Computed values

At the PBEsol+D3 level, CaZnAs [C2/m] shows a vt (polycrystal) of 2.467 km s⁻¹ and a Debye characteristic temperature from elastic data of 295.9 K.
According to PET-MAD-S 1.6 (machine-learned potential), TaIrGe [P-42m] has a vt (polycrystal) of 2.247 km s⁻¹ and a Debye characteristic temperature from elastic data of 284.1 K.
At the MACE-MPA-0 (machine-learned potential) level, TaCoIr [Pmm2] shows a vt (polycrystal) of 2.559 km s⁻¹ and a Debye characteristic temperature from elastic data of 352.3 K.
At the PBEsol level, Cs2NiBr5 [P4/mmm] shows a vt (polycrystal) of 1.373 km s⁻¹ and a Debye characteristic temperature from elastic data of 138.2 K.
According to PBEsol, MgZnSeTe [Pmm2] has a vt (polycrystal) of 1.987 km s⁻¹ and a Debye characteristic temperature from elastic data of 220.7 K.
According to PET-MAD-S 1.6 (machine-learned potential), Ba3CaTe2Se2 [Imm2] has a vt (polycrystal) of 2.141 km s⁻¹ and a Debye characteristic temperature from elastic data of 211.9 K.
At the HSE06 level, In2Al2P3Sb [Cm] shows a vt (polycrystal) of 3.010 km s⁻¹ and a Debye characteristic temperature from elastic data of 341.9 K.
According to r2SCAN, K2AgAuS2 [C2/m] has a vt (polycrystal) of 1.495 km s⁻¹ and a Debye characteristic temperature from elastic data of 165.6 K.
According to MACE-MPA-0+D3(BJ) (machine-learned potential), CdHgZn2Te4 [Amm2] (Cm ordering, 46% unlike pairs) has a vt (polycrystal) of 1.552 km s⁻¹ and a Debye characteristic temperature from elastic data of 164.1 K.
At the r2SCAN level, MnCo2Ga3 [P4/mmm] shows a vt (polycrystal) of 2.841 km s⁻¹ and a Debye characteristic temperature from elastic data of 409.1 K.
At the PBEsol level, Ni7Cu2 [P-31m] shows a vt (polycrystal) of 3.155 km s⁻¹ and a Debye characteristic temperature from elastic data of 478.9 K.
At the PBEsol+D3(BJ) level, LuSbO3 [R3m] shows a vt (polycrystal) of 2.043 km s⁻¹ and a Debye characteristic temperature from elastic data of 270.6 K.